DFT results

Compound & Case & Theory & Remark & pre-reactive complex energy relative to the separated reactants (free molecule and empty glass) [eV] \\
\hline
a-SiCN:H (39 at.% H, Si$_{36}$N$_{22}$C$_{28}$H$_{54}$) & reaction Si-C + HBr → Si-Br + H-C of one molecule with one Si-C bond, site selected as typical, Si–C distance 1.87 Å, first shell of 1 N and 3 C for the attacked Si, 2 H and 2 Si for the leaving C, Si–C–neighbor angles 105°, 113°, 117° & r²SCAN on r²SCAN+rVV10 geometries & not checked against measurements; the glass is a bond-switching model & -0.18 \\
hydrogenated amorphous silicon nitride (SiN:H) with 20% H (modelled as Si44N62H26) & reaction Si-N + H2O → Si-OH + H-N of one molecule with one Si-N bond, at one 1.71 Å bond picked as typical, with the attacked Si bonded to 4 N, and the leaving N to 3 Si at angles of 111° and 131° to the bond & r²SCAN on r²SCAN+rVV10 geometries & not checked against measurements; the glass is a bond-switching model & 0.66 \\
organosilicate glass (SiCOH) with two methyl groups to three Si (modelled as Si27C18O45H54) & reaction Si-O + H2 → Si-H + H-O of one molecule with one Si-O bond, at one 1.63 Å bond picked for a low product, with the attacked Si bonded to 3 O and 1 C, and the leaving O to 2 Si at an angle of 140° to the bond & rev-vdW-DF2 on r²SCAN+rVV10 geometries & not checked against measurements; the glass is a bond-switching model & -0.12 \\
amorphous CaMgSi2O6 & reaction Mg-O + H2O → Mg-OH + H-O of one molecule with one Mg-O bond, at one 2.1 Å bond picked for a low transition state, with the attacked Mg bonded to 4 O, and the leaving O to 1 Si, 1 Mg and 2 Ca at angles of 92°, 97° and 110° to the bond & r²SCAN on r²SCAN+rVV10 geometries & not checked against measurements; a learned potential made the glass; other bonds change too; the search is unsure in glasses with a metal; includes a lasting rearrangement of the glass & -0.29 \\